DFT results

Task: estimate the r2SCAN result for CaF₂ in Fm-3m (cubic fluorite phase, [110] tensile loading, zero lateral and shear stresses).
Answer: d(Ca–F) of the most stretched bond at tensile strain ε = 0% 2.353 Å, d(Ca–F) of the most stretched bond at tensile strain ε = 1% 2.365 Å, d(Ca–F) of the most stretched bond at tensile strain ε = 2.5% 2.383 Å, d(Ca–F) of the most stretched bond at tensile strain ε = 5% 2.416 Å, d(Ca–F) of the most stretched bond at tensile strain ε = 7.5% 2.451 Å and d(Ca–F) of the most stretched bond at tensile strain ε = 10% 2.488 Å